Computed values

crystal & space group & system & method & remark & result \\
\hline
cleavage of the Si–N bond of the silicon nitride cluster model Si(NH$_2$)$_2$F-NHSiH$_3$ by HF in aqueous solution & - & no further explicit waters, etchant at 1 mol/L, associative path & PBE0-D3(BJ)/SMD//B3LYP-D4 & this method missed its lab check & Gibbs energy of the reactant complex relative to the separated reactants (25 °C) -15.2 kJ/mol; Gibbs energy of the first transition state relative to the separated reactants (Si-F forms and H transfer, 25 °C) 47.7 kJ/mol; Gibbs energy of the intermediate relative to the separated reactants (adduct, 25 °C) -38.1 kJ/mol; Gibbs energy of the second transition state relative to the separated reactants (Si-N breaks, 25 °C) -36.3 kJ/mol; Gibbs energy of the product complex relative to the separated reactants (25 °C) -48.2 kJ/mol \\
gas-phase reaction Al(Me-amd)(CH3)2 → Al(CH3NC(CH2)NCH3)(CH3) + CH4 & - & Me-amd: N,N'-dimethylacetamidinate & r2SCAN-D4//PBE0-D3(BJ) & the same calculation in ωB97M-V missed its lab check on main-group barriers & activation enthalpy at 298 K (one step) 234.9 kJ/mol \\
amorphous In-Ga-Zn-O (In:Ga:Zn = 2:1:3) & - & Zn atom (bonded to 4 O; to 5 O without the defect; 2.37 Å from the defect) at an O vacancy holding two H (charge 0; as two H on metals; the missing O was bonded to 1 In and 2 Zn; nearest metals Zn at 2.2 Å, In at 2.2 Å, Zn at 2.4 Å, In at 2.9 Å and Zn at 3.2 Å) & DFT (r2SCAN) & such values missed their lab check; a learned potential made the glass & quadrupole coupling C_Q of ⁶⁷Zn 55.8 MHz; field-gradient asymmetry η 0.56 \\
amorphous InGaZnO4 & - & O atom (bonded to 1 In, 1 Ga and 1 Zn; 3.54 Å from the defect) at an O vacancy holding two H (charge +2; as one H on metal and a hydroxyl; the missing O was bonded to 2 Ga and 1 Zn; nearest metals Ga at 2.0 Å, Zn at 2.1 Å, Ga at 2.5 Å, Ga at 3.1 Å and In at 3.4 Å) & DFT (r2SCAN) & such values missed their lab check; a learned potential made the glass & quadrupole coupling C_Q of ¹⁷O 5.35 MHz; field-gradient asymmetry η 0.69 \\
surface reaction AlH(CH$_3$)$_2$Cl* + TiCl$_3$* → Ti(CH$_3$)Cl$_3$* + AlH(CH$_3$)Cl* on the Al-terminated γ-TiAl(110) surface & - & - & RPBE//rev-vdW-DF2 & this method puts whole depositions too far uphill; a bond is so stretched that an adsorbate may be little more than its pieces; may include the slab's own magnetism & reaction energy (each species adsorbed separately) -0.43 eV \\
adsorbate-free Rh(111) & - & C atom (in C4H12N2Si; bonded to 3 H and N; one of 4 alike) of reacted SiH2(NMe2)2 (split into C4H12N2Si (on Rh) and 2 × H (on Rh)), surface coverage 1.01 nm⁻² & r2SCAN ΔSCF on r2SCAN+rVV10 geometries & not checked against measurements; other products may be lower; the hole is probably overscreened in this small cell; a charge-transfer final state, so the main line may lie higher & core-level C 1s binding-energy shift (relative to C bonded to 3 H and N in gaseous SiH2(NMe2)2, after adding the adsorbate-free surface's work function) 0.03 eV; final-state (screening) part of the C 1s shift (relative to C bonded to 3 H and N in gaseous SiH2(NMe2)2, after adding the adsorbate-free surface's work function) -1.54 eV \\
amorphous ZrF$_4$ & - & reaction Zr* + F* + CH4(g) → Zr(CH3)* + HF(g) at a top Zr atom (originally bonded to 6 F), 1.39 nm² surface cell & r2SCAN+rVV10 & not checked against measurements; one site of one small amorphous model & reaction energy of the ligand's uptake 2.56 eV \\
amorphous In-Ga-Zn-O (In:Ga:Zn = 4:1:1) & - & - & G0W0 from r2SCAN & a learned potential made the glass; larger cells give narrower gaps & calculated gap with tail states 2.52 eV \\
Ge(100)-(2×1), with one H on each dimer atom & - & reaction Ge-H* + SiH2Cl2 → Ge-SiH2Cl* + HCl, 1.28 nm² cell, gas at 10 Pa & transition-state theory on HSE06-D3(BJ)//r2SCAN+rVV10 & r2SCAN+rVV10 missed its lab check on sticking probabilities; with estimated vibrations & log10 of the net rate per site in s⁻¹, ignoring competing reactions (150 °C) -14.4; log10 of the net rate per site in s⁻¹, ignoring competing reactions (250 °C) -11.5; log10 of the net rate per site in s⁻¹, ignoring competing reactions (350 °C) -9.5; log10 of the net rate per site in s⁻¹, ignoring competing reactions (450 °C) -8.1 \\
SiBr$_3$⁺ → SiBr$_2$⁺ + Br (gas phase) & - & - & ωB97M-V//ωB97X-D3(BJ) & not checked against measurements & dissociation energy at 0 K 3.73 eV \\
hcp Ru (11$\bar{2}$1)[1$\bar{1}$00] symmetric tilt grain boundary containing S & - & substitutional at a Ru site 2.8 Å from the GB plane, one solute per 0.84 nm² & DFT (r2SCAN) & this method missed its lab check & segregation energy from a substitutional site in bulk Ru (negative if bound) -0.23 eV \\
Cu & Fm$\bar{3}$m, cubic & nickel substitutional & DFT (r2SCAN) & - & Bader charge of Ni -0.07 e; magnetic moment of Ni 0.0 μB; relaxation volume -1.3 Å³; shortest Ni-Cu distance 2.52 Å \\
gaseous GeHMe⁺ & - & doublet, cation of: hydrido(methyl)germanium & ωB97X-D3(BJ) & - & Ge-H distance (center to ligand) 1.550 Å; Ge-C distance 1.924 Å; C-Ge-H angle 119 degrees \\
homoepitaxial Co adatom on Co(0001) under 1.5% biaxial tensile strain & - & - & RPBE & the same calculation in r2SCAN+rVV10 missed its lab check on metal adatoms & adsorption energy from the free atom (negative if bound) -3.396 eV \\
gas-phase ion-pair formation e⁻ + CuCp(NH3) → Cu(NH3)⁺ + Cp⁻ + e⁻ & - & - & r2SCAN-D4//ωB97X-D3(BJ) & not checked against measurements & thermochemical threshold energy at 0 K 7.55 eV \\
AlI3 adsorbed on Al/Ni-terminated NiAl(110) precovered with 12.8 Al per nm² & - & 0.94 nm² cell & optB88-vdW//rev-vdW-DF2 & the same calculation in rev-vdW-DF2 missed its lab check on clean surfaces; it may split as it lands & change in adsorption energy from the clean surface (positive if weaker) 0.09 eV \\
4H-SiC & P63mc & vanadium (V, which isn't a vacancy) on Si's site, on the 2a site with 4 C neighbours at a mean 1.88 Å & DD-RSH-CAM & this method missed its lab check on levels & emission width at 300 K (hole capture at charge -1) 0.47 eV \\
the gas-phase dissociative electron attachment e⁻ + ZrCpH2 → ZrH2 + Cp⁻ & - & - & r2SCAN-D4//ωB97X-D3(BJ) & not checked against measurements & thermochemical threshold energy at 0 K 2.77 eV \\
single Na atom on freestanding pristine monolayer GaS & - & adsorption site, 64-atom periodic sheet & HSE06+rVV10 on r2SCAN+rVV10 geometries & the spin state depends on the k-mesh & highest filled level relative to the vacuum (on the atom's side) -2.94 eV; lowest empty level relative to the vacuum (on the atom's side) -2.69 eV \\
reaction AlH* → Al* + H* on Al-terminated θ-CuAl2(001) & - & - & rev-vdW-DF2 & this method missed its lab check & activation barrier from the adsorbed reactant 0.43 eV \\
W & Im$\bar{3}$m, cubic & substitutional Ti on the W site at the 1/2⟨111⟩ screw dislocation, 1/2⟨111⟩ dislocation, line along ⟨111⟩, one defect every 8.2 Å along the dislocation & DFT (PBEsol) & - & distance from Ti to its nearest atom (at the core) 2.67 Å; Löwdin charge of Ti (at the core) 0.30 e; distance of its best site from the core's centre 3.0 Å; excess Voronoi volume of its best site in the clean core 1.4 % \\
solution-phase reaction CH$_3$C(O)OOH + SiH(OH)(GeH$_3$)(SiH$_3$) → CH$_3$COOH + Si(OH)$_2$(GeH$_3$)(SiH$_3$) (solvent: water) & - & pure water as a continuum only, non-dissociated solutes at 1 mol/L & ωB97M-V/C-PCM//B3LYP-D4 & checked against only a few measurements & Gibbs energy of reaction at 25 °C -431.9 kJ/mol \\
baddeleyite-type HfO$_2$ & - & titanium replacing hafnium adjacent to interstitial oxygen, charge 0, at a 3-fold site of O, C1 symmetry, local vibrational mode: the only one, mainly a stretch of O-O & DFT (r2SCAN) & its lab check passed, but had no case like this & isotope shift of the harmonic wavenumber (¹⁸O in place of ¹⁶O at the defect's O) -25.0 cm-1; isotope shift of the harmonic wavenumber (¹⁸O in place of ¹⁶O at an O 1.48 Å from the defect's O) -25.1 cm-1 \\
α-cristobalite SiO2(101) with 4.9 single silanols per nm² & - & band of the rock of CH3 bonded to N (the lower in wavenumber of 2 such; 4 modes per cell) at the reacting site after the step O-H* + Hf(NEtMe)4 → O-Hf(NEtMe)3* + HNEtMe, 1.6 nm² cell & r2SCAN+rVV10 & the product may have lower forms & share of the named motion in the band 57 % \\